DFT results

LAK run on hexagonal Cd1 Mg3 (space group P63/mmc) finished: enthalpy of formation = -0.04 eV atom⁻¹ [experimental value: formation enthalpy = -22.6 kJ/mol for Cd1 Mg3 (DO19)]
r2SCAN+D3 run on Ag5SbS4 (space group Cmc21) finished: enthalpy of formation = -0.17 eV atom⁻¹
HSEsol run on inverse perovskite LiBaF3 finished: enthalpy of formation = -3.68 eV atom⁻¹
vdW-DF-cx run on cooperite (PtS) finished: enthalpy of formation = -0.41 eV atom⁻¹ [experimental value: formation enthalpy = -81.6 kJ/mol (cooperite)]